## La2Ni4AgSb3 (No. 115)
r2SCAN results
orbital-resolved DOS at EF for La 5d (eV⁻¹ per La atom): 0.54
orbital-resolved DOS at EF for La 4f (eV⁻¹ per La atom): 0.075
orbital-resolved DOS at EF for Ni 3d (eV⁻¹ per Ni atom): 0.49
orbital-resolved DOS at EF for Ag 4d (eV⁻¹ per Ag atom): 0.047
orbital-resolved DOS at EF for Sb 5s (eV⁻¹ per Sb atom): 0.016
orbital-resolved DOS at EF for Sb 5p (eV⁻¹ per Sb atom): 0.26

## RbNaPoCl6 (No. 149)
r2SCAN+rVV10 results
effective mass of electrons: 1.80 m0

## C8H4N16O2 (No. 14)
r2SCAN with spin–orbit coupling results
spin splitting of the valence band: 0.00 meV
spin-splitting parameter α of the valence band: 0.00 eV Å
conduction-band spin splitting Δc: 0.00 meV
spin-splitting coefficient α for conduction electrons: 0.00 eV Å

## C2H7N4O5PZn (P21/c)
r2SCAN+rVV10 results
formation energy per atom: -0.99 eV atom⁻¹

## Ti3Nb (Pmmn)
r2SCAN results
bare conduction-electron plasma energy Ep: 3.97 eV
minimum unscreened plasma energy over polarizations: 3.81 eV
first (lowest) plasmon energy: 9.79 eV
solar-weighted absorptance of an optically thick sample: 39 %
visible light transmittance of a 10 nm film: 17 %
bandwidth of hyperbolic dispersion: 0.00 eV

## LaPt2Cu (No. 166)
r2SCAN results
imaginary part of the dielectric constant due to interband transitions at 3 eV: 15
imaginary part of the dielectric constant due to interband transitions at 5 eV: 7.3

## Fe4Co (R-3m)
r2SCAN results
bulk modulus K: 191 GPa

## C10H12AgN5O3 (No. 15)
HSE06 results
calculated direct gap Eg^dir: 3.97 eV
calculated band-gap energy (incl. SOC): 3.96 eV

## TiTaNb4 (C2/m)
r2SCAN results
average volume of titanium atoms by Bader partitioning: 12.4 Å³
average volume of tantalum atoms by Bader partitioning: 19.7 Å³
average volume of niobium atoms by Bader partitioning: 18.7 Å³

## BaCaHgP2 (No. 36)
r2SCAN+rVV10 results
average net Bader charge per Ba atom: 1.34 e
average net Bader charge per Ca atom: 1.42 e
average net Bader charge per Hg atom: -0.13 e
average net Bader charge per P atom: -1.32 e

## Na2SrOsCl8 (P2/m)
r2SCAN+rVV10 results
valence-band separation Ev1 − Ev2 within the VBM spin channel: 0.45 eV

## Mg3Ag4Ga (No. 166)
r2SCAN results
imaginary part of the dielectric constant due to interband transitions at 0.5 eV: 52
imaginary part of the dielectric constant due to interband transitions at 0.75 eV: 25
imaginary part of the dielectric constant due to interband transitions at 1 eV: 16
imaginary part of the dielectric constant due to interband transitions at 1.25 eV: 9.7
imaginary part of the dielectric constant due to interband transitions at 1.5 eV: 12
imaginary part of the dielectric constant due to interband transitions at 2 eV: 21